## BiLa$_6$O$_{12}$ in R-3
r2SCAN results
total spin magnetic moment with spin-orbit coupling: 0.98 μB per formula unit